Simulation summary

## cubic V3P (#223)
DFT (PBEsol) results
remark: without LO-TO splitting
ω_max(Γ): 352 cm^-1

## monoclinic I3BrCl4 (#6)
rVV10 results
hole eff. mass (directional harmonic avg.): 1.552 m0
isotropic shear modulus μ (Hill approximation): 4.88 GPa
modulus of elasticity (Hill average): 12.91 GPa
ω_max(Γ) of the simulation cell: 276.5 cm^-1
energy relative to the composition-weighted average of ICl and BrCl in their Cm forms: 10.31 meV per atom
polycrystalline Poisson's ratio ν (Hill average): 0.323

## rhombohedral GaZnSbTe (#160)
PET-MAD-S 1.6 (machine-learned potential) results
isotropic shear modulus μ (Hill approximation): 25.92 GPa
modulus of elasticity (Hill average): 65.41 GPa
C11: 84.83 GPa
C12: 28.11 GPa
C13: 23.08 GPa
C33: 93.86 GPa

## tetragonal Al5Ni2IrRu2 (#99)
rVV10 results
remark: doubtful: it includes the strain energy of another functional's geometry
formation energy per atom: -0.70 eV atom⁻¹

## tetragonal WTi (#129)
DFT (PBEsol) results
remark: without LO-TO splitting
ω_max(Γ): 275 cm^-1

## orthorhombic TiHfGe4 (#38), (001) in-plane biaxial strain of +1.2%
DFT (PBEsol) results
frequency of the lowest Γ-point optical mode (negative values denote imaginary frequencies): 90.16 cm^-1

## Ti2ReB2 (P4/mbm)
BEEF-vdW results
formation energy per atom: -0.83 eV atom⁻¹

## cubic Cr4MnCaSe8 (#216), uniaxially strained by +1% along [111]
HSE06 hybrid DFT results
V/N: 23.2 Å³ per atom

## monoclinic Ga4Ca3Sr3As8 (#5)
HSE06 hybrid DFT results
mean bond length at the Ca site for 4-fold coordination: 3.058 Å
mean bond length at the Sr site for 4-fold coordination: 3.094 Å

## CdRh2In (Fm-3m)
HSEsol results
near-Fermi-level density of states (DOS, window half-width ≈ 0.2 eV): 0.284 states/eV per atom
average electron speed at the Fermi level: 7.656 10⁵ m/s

## trigonal MoTi5CN5 (#156)
SevenNet-0 (machine-learned potential) results
C44: 145.0 GPa
polycrystalline Poisson's ratio ν (Hill average): 0.323
isotropic aggregate V_P: 8.518 km/s
isotropic aggregate V_S: 4.356 km/s
Debye temperature derived from elastic moduli: 679.0 K

## monoclinic SnSiGe5C (#8)
r2SCAN meta-GGA results
V/N: 20.6 Å³ per atom

## rhombohedral Sn2HfSe6 (#148)
rVV10 results
formation energy per atom: -0.56 eV atom⁻¹

## cubic AlSb
HSE06 hybrid DFT results
calculated E_g^dir: 2.254 eV
experiment: smallest direct gap 2.3 eV (zincblende, 0 K, at zone centre)

## tetragonal HgP2 (#98)
PET-OMAD-S (machine-learned potential) results
frequency of the lowest Γ-point optical mode (negative values denote imaginary frequencies): 37.29 cm^-1

## tetragonal SnHgCu2S4 (#121)
MACE-MPA-0 (machine-learned potential) results
remark: without LO-TO splitting
ω_max(Γ): 316 cm^-1

## cubic Nb2Ti6CN (#225)
PET-OMat-S (machine-learned potential) results
formation energy per atom: -0.51 eV atom⁻¹

## rhombohedral Al3InN4 (#160)
r2SCAN meta-GGA results
remark: without LO-TO splitting
ω_max(Γ): 845 cm^-1

## rhombohedral GaInSSe (#160)
PET-OMat-S+D3(BJ) (machine-learned potential) results
V/N: 25.1 Å³ per atom

## orthorhombic H2HgNCl (#51), uniaxially strained by -1% along [010]
GW (G₀W₀@HSE06) results
calculated E_g^dir: 5.250 eV

## Ge3C (R-3m)
DFT-LDA results
V/N: 16.4 Å³ per atom

## orthorhombic Ni2Fe2PdCr (#44)
PBEsol+DMFT results
remark: not the ground state
largest paramagnetic-state d-shell local moment at long times: 4.145 Bohr magnetons
largest instantaneous d-shell moment m_inst: 4.267 Bohr magnetons

## LiBTiO4 (I-4)
r2SCAN meta-GGA results
formation energy per atom: -2.85 eV atom⁻¹

## Ba2SrAg (P4/mmm)
r2SCAN meta-GGA results
V/N: 47.1 Å³ per atom